## free-standing HfO₂ slab (parent phase: polar orthorhombic Pca21, orientation: (011), cation layers: 8), polar axis c, with 3 × (O replaced by NH) on each face per 37 Å² cell
r2SCAN on r2SCAN+rVV10 geometries results
remark: not checked against measurements; sensitive to the arrangement of H
vacuum level at the polarization's positive face minus that at its negative face: -1.31 eV

## a free-standing (001) film of 6 cation layers cut from polar orthorhombic (Pca21) ZrO2, polar axis c, with 1 H2O taken up on each face per 27 Å² cell, faces named by its polarization as cut
r2SCAN on r2SCAN+rVV10 geometries results
remark: not checked against measurements; the film left that phase as it relaxed, and what it became depends on the search; sensitive to the arrangement of H
vacuum level at the polarization's positive face minus that at its negative face: -0.10 eV

## a free-standing (001) film of 6 cation layers cut from polar orthorhombic (Pca21) Hf0.5Zr0.5O2, polar axis c, Hf and Zr in alternate planes, at +3% biaxial strain, with 1 × (OH⁻ added on the positive face and H⁺ added on the negative face) per 28 Å² cell
HSE06 on r2SCAN+rVV10 geometries results
remark: not checked against measurements; sensitive to the arrangement of H
vacuum level at the polarization's positive face minus that at its negative face: 0.76 eV